First-principles data

Compound & Symmetry & Case & Theory & Remark & Result \\
\hline
hafnium scandium iron antimonide HfSc₅FeSb₂ & Amm2 & - & SCAN & - & DOS within ~0.4 eV of E_F 0.912 states/eV per atom; formation energy referenced to the P6̄2m phases of Sc₆FeSb₂ and Hf₆FeSb₂ 37.71 meV/atom \\
TiAs & P63/mmc & neutral As vacancy (site 2 of 2), 32-atom cell & PBE & - & DOS within ~0.4 eV of E_F 0.636 states/eV per atom \\
Si2GeSn & P-6m2 & - & PBEsol & doubtful & DOS within ~0.4 eV of E_F 0.123 states/eV per atom \\
MgCu2-type CaAl₂ & - & Al_Ca⁰ defect, supercell size: 24 atoms & rSCAN & - & DOS within ~0.4 eV of E_F 0.469 states/eV per atom \\
ruthenium nickel silicide RuNi₂Si₆ & P3̄m1 & - & PBE & - & DOS within ~0.4 eV of E_F 0.290 states/eV per atom \\
hafnium zirconium titanium nitride HfZr₂TiN₄ & P2/m & Cl_N defect (next to 2 Hf, 1 Ti and 3 Zr), 1 in every 16 substituted & PBEsol & - & DOS within ~0.4 eV of E_F 0.360 states/eV per atom \\
strontium calcium rhenium sulfide Sr₂CaReS₆ & I4/m & - & PBEsol & doubtful: the average over energy may be far from the value at the Fermi level itself, and can even change the other way & DOS within ~0.4 eV of E_F 0.548 states/eV per atom \\
Cu-Zr compound CuZr & R3̄m & - & AM05 & - & DOS within ~0.4 eV of E_F 1.107 states/eV per atom \\